Simulation summary

[transition-state theory on HSE06-D3(BJ)//r2SCAN+rVV10] a-SiO2 (4.1 OH/nm²), etch step (*O)SiF3 + PF5(g) → *OPF4 + SiF4(g) (PF5 breaking the last Si-O back bond; once the site has reacted with 2 HF), at the Si that starts bonded to F at 1.56, F at 1.57, F at 1.57 and O at 1.60 Å, whose 1.60 Å bond breaks, 1.45 nm² cell (remark: r2SCAN+rVV10 missed its lab check on barriers; one patch of a glass that a learned potential made; one site of one small amorphous model; the surface is metastable, as it has a lower form): log₁₀ of the barrier-crossing rate (s⁻¹ per free site) from the gas phase at 25 °C and 1 Torr = -18.9, log₁₀ of the barrier-crossing rate (s⁻¹ per free site) from the gas phase at 250 °C and 1 Torr = -11.0, log₁₀ of the barrier-crossing rate (s⁻¹ per free site) from the gas phase at 600 °C and 1 Torr = -6.6, common logarithm of the rate coefficient in s⁻¹ for crossing the barrier from the adsorbed state at 25 °C = -12.5, common logarithm of the rate coefficient in s⁻¹ for crossing the barrier from the adsorbed state at 250 °C = -2.5, common logarithm of the rate coefficient in s⁻¹ for crossing the barrier from the adsorbed state at 600 °C = 2.8
[transition-state theory on r2SCAN+rVV10] clean, stepped (001) surface of silicon (2×1, SB steps, rebonded edge), reaction SiH2Cl2(g) → SiHCl2* + H* (dissociative adsorption) at two neighbouring rebonded atoms at a step's foot (bare Si and bare Si), 4.73 nm² cell (remark: this method missed its lab check on barriers; the steps were kept buckled, though a level form with spins is lower in some methods): log10 r (r in s⁻¹ per free site), from the gas phase at 1 Torr and 400 °C = 4.0, log10 r (r in s⁻¹ per free site), from the gas phase at 1 Torr and 600 °C = 3.4, log10 r (r in s⁻¹ per free site), from the gas phase at 1 Torr and 800 °C = 3.1, log10 r (r in s⁻¹ per free site), from the gas phase at 1 Torr and 1000 °C = 3.0, log10 of the rate coefficient in s⁻¹ for crossing the barrier out of the adsorbed state at 400 °C = 10.7, log10 of the rate coefficient in s⁻¹ for crossing the barrier out of the adsorbed state at 600 °C = 11.0
[transition-state theory on ωB97M-V//r2SCAN+rVV10 with a CCSD(T) cluster correction] H-covered Si(001)-2×1, with one Ge atom just under the site, reaction Si3H8(g) + H* → SiH3* + Si2H6(g) (exchange with a surface group; the molecule's Si atom gives one of its own H atoms to the leaving group, and takes the surface's) at a surface Si atom, 2.36 nm² cell (remark: not checked against measurements; a higher saddle may lie on the way; a lower path may exist): log10 r (r in s⁻¹ per free site), from the gas phase at 1 Torr and 400 °C = -10.2, log10 r (r in s⁻¹ per free site), from the gas phase at 1 Torr and 600 °C = -7.5, log10 r (r in s⁻¹ per free site), from the gas phase at 1 Torr and 800 °C = -5.8, log10 r (r in s⁻¹ per free site), from the gas phase at 1 Torr and 1000 °C = -4.6, log10 of the rate coefficient in s⁻¹ for crossing the barrier out of the adsorbed state at 400 °C = -2.4, log10 of the rate coefficient in s⁻¹ for crossing the barrier out of the adsorbed state at 600 °C = 1.0